compound	symmetry	system	method	result
δ′-LiAl3	-	-	r²SCAN	dimensionless electron–phonon coupling λ_el-ph 0.377; electronic mean free path at room temperature 18.59 nm
BN	Fmm2	(010) plane strained biaxially by -0.5%	rev-vdW-DF2	longest N–neighbour distance in the first coordination sphere 1.443 Å; ε_⊥ (normal to the (010) plane) -0.038 %